First-principles data

compound, symmetry, system, method, remark, calculated band-gap energy [eV]
C4H9NO2Se, P-1, "uniaxially strained by +1% along [010], zero transverse strain", r2SCAN+D3(BJ)+SOC, -, 4.2
Sn3Ge2Si7, P3m1, (11-20) plane strained biaxially by +2%, r²SCAN, doubtful: the gap is so narrow that the bands may be crossed or inverted, 0.1
SrSnHf2O6, R3, -, DD-r2SCANH, -, 5.0
Hf8Pd4As3P, Cm, -, HSE06, -, 0.0
In2Cu3SnSb3, Cm, -, vdW-DF-cx, -, 0.0
C4H12CuN2O6, C2/c, -, AM05+SOC, -, 0.7
Ca2OsBiO6, R-3, (0001) plane strained biaxially by -1%, HSE06, -, 1.6
ordered Sn0.5Ge0.5Se0.5Te0.5, R3m, (10-10) plane strained biaxially by +1%, HSE06, -, 0.5
CaC2, I4/mmm, +4.5% biaxial strain in the (001) plane, GW (G0W0@LDA), -, 3.6
ordered Ta2.5Nb2.5Mn, Pmm2, ordered Pmm2 structure with 41% unlike-atom pairs, optB88-vdW, -, 0.0
Cd2OSe, I-42d, -, HSE06, -, 0.9
Mg2ZnBN3, P63/mmc, (0001) plane strained biaxially by -1.5%, HSE06, -, 2.2
LaF2I, R-3m, (0001) plane strained biaxially by -3%, HSE06+D3, -, 4.5
ordered In0.4Al0.6N, C2/m, "(001) in-plane biaxial strain of +2%, no out-of-plane cell relaxation", GW (G0W0@r2SCAN), -, 3.0
Mg2ZnO3, P-3m1, -, PBEsol, -, 3.0
CaCu2Sn2, I4/mmm, -, r2SCAN-L, -, 0.0
C14H14B2N2O12Pt, P-1, -, r²SCAN, -, 1.9
ZnCdHg4S2Se4, Cm, (100) plane strained biaxially by +1.5%, revPBE0, -, 1.2
Ba2RuHgN, P4/mmm, -, BEEF-vdW, -, 0.0
FeIr4In3, P4/mmm, "(001) in-plane biaxial strain of +2.4%, no out-of-plane cell relaxation", PBEsol+DMFT, -, 0.0
Mg6BiSbN, F-43m, "(001) in-plane biaxial strain of +3%, no out-of-plane cell relaxation", LDA, -, 0.0
MnVSe3, P21/m, (001) plane strained biaxially by +1.5%, HSE06, -, 0.0
C6H3Cl3, C2/c, at 2 gigapascals, HSEsol, -, 4.4
Rh3Au, Cmmm, -, WC, -, 0.0